HSE06+D3(BJ)//r2SCAN+rVV10 gives Al_4 on clean rutile TiO₂(110) (lowest form found, unreacted with the surface) (remark: the same calculation in r2SCAN+rVV10 missed its lab check; an atom lies within the surface; the lowest form lies wholly beneath the top layer; depends on the slab's thickness) a binding energy per atom against free atoms (positive if bound) of 5.06 eV and an energy to split into adsorbed clusters of 2 and 2 atoms of -0.48 eV.
PBEsol predicts that a 4-atom Nb cluster on monolayer WS2 (lowest form found, unreacted with the surface) (remark: the same calculation in r2SCAN+rVV10 missed its lab check; the program warned about an electronic state) has a binding energy per atom against free atoms (positive if bound) of 5.01 eV.
PBEsol predicts that a 2-atom Pt cluster on bare InP(110) (lowest form found, including any reaction with the surface) (remark: the same calculation in r2SCAN+rVV10 missed its lab check; may include a change of the surface itself; an atom lies within the surface; it reacts with the surface, and a lower structure may well be missing; the program warned about an electronic state) has a binding energy per atom against free atoms (positive if bound) of 6.26 eV.
HSE06+D3(BJ)//r2SCAN+rVV10 gives a 4-atom Nb cluster on a free monolayer of MoS2, with one top S in 16 missing (lowest form found, unreacted with the surface) (remark: the same calculation in r2SCAN+rVV10 missed its lab check; rests on an intact structure that is metastable against reacting with the surface; the flat form isn't level) a binding energy per atom against free atoms (positive if bound) of 5.17 eV.
PBEsol gives niobium cluster (n = 5) on a bare GaAs(110) substrate (lowest form found, unreacted with the surface) (remark: the same calculation in r2SCAN+rVV10 missed its lab check; an atom lies within the surface; rests on an intact structure that is metastable against reacting with the surface; the program warned about an electronic state) a binding energy per atom against free atoms (positive if bound) of 6.44 eV.
RPBE predicts that Bi_2/θ-TaN(0001):NH (1 ML, on the next N sites) (lowest form found, unreacted with the surface) (remark: the same calculation in r2SCAN+rVV10 missed its lab check; an idealized termination) has a binding energy per atom against free atoms (positive if bound) of 1.25 eV.
rev-vdW-DF2 gives an adsorbed niobium cluster of 6 atoms on single-layer MoSe₂ (lowest form found, unreacted with the surface) (remark: the same calculation in r2SCAN+rVV10 missed its lab check; the program warned about an electronic state) a binding energy per atom against free atoms (positive if bound) of 5.08 eV.
r2SCAN+rVV10 gives a 3-atom bismuth cluster supported on monolayer SnS₂ in the 1T phase (lowest form found, unreacted with the surface) (remark: this method missed its lab check) a binding energy per atom against free atoms (positive if bound) of 1.85 eV.
PBEsol predicts that a 5-atom Nb cluster on the bare (001) surface of tetragonal, β-Mo₂N-type W₂N (lowest form found, unreacted with the surface) (remark: the same calculation in r2SCAN+rVV10 missed its lab check; rests on an intact structure that is metastable against reacting with the surface; the program warned about an electronic state; the surface is metastable, as it has a lower form) has a binding energy per atom against free atoms (positive if bound) of 7.13 eV.
HSE06+D3(BJ)//r2SCAN+rVV10 predicts that Co_4/Si(100)-p(2×2), clean, asymmetric dimers (lowest form found, unreacted with the surface) (remark: the same calculation in r2SCAN+rVV10 missed its lab check; an atom lies within the surface; rests on an intact structure that is metastable against reacting with the surface; its magnetic state differs between methods; the flat form isn't level) has a binding energy per atom against free atoms (positive if bound) of 3.07 eV and an energy to split into adsorbed clusters of 2 and 2 atoms of 1.14 eV.
rev-vdW-DF2 gives Nb6 cluster adsorbed on graphene (lowest form found, unreacted with the surface) (remark: the same calculation in r2SCAN+rVV10 missed its lab check; the program warned about an electronic state) a binding energy per atom against free atoms (positive if bound) of 4.97 eV.
PBEsol predicts that an adsorbed platinum cluster of 2 atoms on single-layer MoTe₂ (lowest form found, unreacted with the surface) (remark: the same calculation in r2SCAN+rVV10 missed its lab check; the program warned about an electronic state) has a binding energy per atom against free atoms (positive if bound) of 4.00 eV.
rev-vdW-DF2 predicts that a 2-atom tin cluster supported on monolayer PtSe₂ in the 1T phase (lowest form found, unreacted with the surface) (remark: the same calculation in r2SCAN+rVV10 missed its lab check; the program warned about an electronic state) has a binding energy per atom against free atoms (positive if bound) of 2.24 eV.
HSE06+D3(BJ)//r2SCAN+rVV10 gives a 4-atom Ta cluster on bare β-Si₃N₄(0001) (lowest form found, unreacted with the surface) (remark: the same calculation in r2SCAN+rVV10 missed its lab check; an atom lies within the surface; rests on an intact structure that is metastable against reacting with the surface; the surface is metastable, as it has a lower form) a binding energy per atom against free atoms (positive if bound) of 7.72 eV and an energy to split into adsorbed clusters of 2 and 2 atoms of 0.24 eV.